DFT results

amorphous InGaZnO4 (cooled at 270 K/ps), Ga atom (neighbours O at 1.83, 1.84 and 1.89 Å; H at 1.65 Å; nearest metal Ga at 3.06 Å; 1.65 Å from the defect) at an O vacancy holding two H (charge 0; as two H on metals; the missing O was bonded to 1 In, 1 Ga and 2 Zn; nearest metals Ga at 1.9 Å, Zn at 2.1 Å, Zn at 3.1 Å, In at 3.3 Å and In at 3.4 Å) by HSE06 ΔSCF on r2SCAN geometries (remark: not checked against measurements; a learned potential made the glass; includes a lasting rearrangement of the glass) → core-level Ga 2p binding-energy shift (relative to its element's mean in the defect-free film) -0.03 eV